AgCd2AlO4 (I-42m, No. 121) / r2SCAN / vibrational free energy (50 K): 57 meV/atom / vibrational free energy (100 K): 53 meV/atom / vibrational free energy (200 K): 36 meV/atom / vibrational free energy (298 K): 12 meV/atom / vibrational free energy (600 K): -100 meV/atom / vibrational free energy (1000 K): -304 meV/atom
La2AuP2O (C2/m, No. 12) / r2SCAN + spin-orbit coupling (remark: The undoped crystal's own electrons and holes change the coefficient by 10 μV/K or more up to 10¹⁹ per cm³ at 300 K, up to 10²⁰ at 600 K and up to 10²⁰ at 900 K, and the second set's often at heavier doping and lower temperature too. Those values, of which some even have their sign reversed, hang on the gap, and on giving electrons and holes the same relaxation time. r2SCAN usually makes a gap too narrow. HSE06 gives these bands a gap of 0.18 eV) / undoped conductivity over relaxation time (best conducting, 300 K): 3.0 ×10¹⁸ per Ω m s / undoped conductivity over relaxation time (best conducting, 600 K): 8.1 ×10¹⁸ per Ω m s / undoped conductivity over relaxation time (best conducting, 900 K): 16 ×10¹⁸ per Ω m s / undoped conductivity over relaxation time (second, 300 K): 2.3 ×10¹⁸ per Ω m s / undoped conductivity over relaxation time (second, 600 K): 7.8 ×10¹⁸ per Ω m s / undoped conductivity over relaxation time (second, 900 K): 13 ×10¹⁸ per Ω m s
NiPt2Se6 (C2/m, No. 12), electrons / HSE06 + spin-orbit coupling / highest power factor over relaxation time (300 K): 30 ×10¹⁰ W/(m K² s) / highest power factor over relaxation time (600 K): 64 ×10¹⁰ W/(m K² s) / highest power factor over relaxation time (900 K): 79 ×10¹⁰ W/(m K² s)
disilver telluride (P2_12_12_1, No. 19) / r2SCAN + spin-orbit coupling (remark: The undoped crystal's own electrons and holes change the coefficient by 10 μV/K or more up to 10²⁰ per cm³ at 300 K, up to 10²⁰ at 600 K and up to 10²⁰ at 900 K, and the second set's often at heavier doping and lower temperature too. Those values, of which some even have their sign reversed, hang on the overlap, and on giving electrons and holes the same relaxation time. r2SCAN can close a real gap. HSE06 gives these bands no gap) / undoped Seebeck coefficient (c, 300 K): 9 μV/K / undoped Seebeck coefficient (c, 600 K): 13 μV/K / undoped Seebeck coefficient (c, 900 K): 17 μV/K
MnCr2SnO6 (R3, No. 146) / r2SCAN+U / spontaneous polarisation: 84.6 μC/cm² / switching barrier upper bound: 130 meV/atom / polar well depth upper bound: 130 meV/atom / ideal switching field upper bound: 36.4 MV/cm / non-polar reference's energy above the crystal: 130 meV/atom
GdSnO (P4/nmm, No. 129) / PBEsol / plasma energy (carriers by spin, each): 3.4 eV / states at Fermi level (carriers by spin, each): 0.10 per eV per atom / electron phonon coupling lambda (carriers by spin, each): 0.47 / transport electron phonon coupling (carriers by spin, each): 0.58
LaPdSbO6 (P312, No. 149), evaluated at temperature T = 600 K / r2SCAN / lattice thermal conductivity: 4.4 W/(m K) / isotopically pure lattice thermal conductivity: 4.4 W/(m K) / lattice thermal conductivity in 100 nm grains: 3.5 W/(m K) / lattice thermal diffusivity: 1.6 mm²/s / isochoric heat capacity: 2.77 MJ/(m³ K) / heat capacity weighted anharmonic linewidth percent of frequency: 1.9
YSb5O12 (R-3m) / r2SCAN / rms displacement at 298 K (Y, c): 0.080 Å / rms displacement at 298 K (Y, perpendicular to c): 0.171 Å / rms displacement at 298 K (Sb, c): 0.064 Å / rms displacement at 298 K (Sb, perpendicular to c): 0.069 Å / rms displacement at 298 K (O, c): 0.087 Å / rms displacement at 298 K (O, perpendicular to c): 0.094 Å